Q: What does DFT-PBEsol give for ZnSc8Hf6N15 (space group C2/m) (wavelength: 633, thickness: 10)?
A: The CIELAB red–green component is -2, the yellowness (b*) is -20, the chroma C* is 20, the solar absorptance of a flat surface is 46 %, the luminous transmittance in daylight (10 nm film) is 84 % and the width of the spectral range with hyperbolic behavior is 0.00 eV.

Task: estimate the hybrid DFT (HSE06) result for B2S3 (space group Cc).
Answer: computed Eg 3.04 eV
In experiments on B2S3 (phase not stated), the band gap is 3.7 eV.

Q: What does DFT (r2SCAN) give for Hg3V2O6 (space group P21/c)?
A: The bulk modulus is 36 GPa.

Q: What does DFT (r2SCAN) give for Hf2ZrB2C2 (space group R-3m)?
A: The atomic volume is 11.6 Å^3/atom.